Si diffusion along the Ir(111)/N-terminated TiN(111) coincidence interface (matched at 16:13 surface cells, rotated by 13.9°, TiN strained by 0.8% and 0.8%) was studied in RPBE (remark: the same calculation in r2SCAN missed its lab check; an idealized interface), where its Em of the Si–vacancy complex on Ir sites, ∥ [-101] equals 2.18 eV, its Em of the Si–vacancy complex on Ir sites, ∥ [1-21] equals 2.18 eV, its Em(Si_i) along [-101], interstitial or interstitialcy equals 1.48 eV and its Em(Si_i) along [1-21], interstitial or interstitialcy equals 1.48 eV.